compound	symmetry	method	result
Cs2As2O5	P1, no. 1	hybrid DFT (HSE06)	calculated least direct gap 5.43 eV; calculated band gap with spin-orbit coupling 5.28 eV
Zr2IrPt	Pmc21, no. 26	DFT (r2SCAN)	elastic constant (C44) 38.2 GPa; elastic constant (C55) 75.2 GPa; elastic constant (C66) 63.9 GPa
Ba2ZnN2	I4/mmm, no. 139	DFT (r2SCAN)	mean Bader charge (Ba) 1.38 e; mean Bader charge (Zn) 0.54 e; mean Bader charge (N) -1.65 e
Pt12Ga3Ge	P4/mmm	DFT (r2SCAN)	states at Fermi level with spin-orbit coupling 0.46 per eV per atom